Computed values

(01-12) Ba3Sc4O9 surface [R-3], top layer BaO, then O, from the bulk band edges
functional: HSE
ionization potential: 4.92 eV

HgCd3Te4 [I-42m], (102) surface, ending in HgCd3Te4 over HgCd3Te4, from the bulk band edges
functional: HSE
ionization potential: 5.61 eV